crystal; space group; case; theory; result
Li3BiS3; R3c; at 20 GPa; MACE-MPA-0 (machine-learned potential); average volume per atom 14.2 Å^3/atom
LaSi2NbO8; I-4m2; -; DFT (PBE); "C33 410.0 GPa; C44 46.08 GPa; Poisson's ratio from the Hill-averaged bulk and shear moduli 0.336; longitudinal acoustic velocity (polycrystalline average) 7.265 km/s; transverse sound velocity vt of the polycrystalline aggregate 3.607 km/s; elastic Debye temperature θD 524.6 K"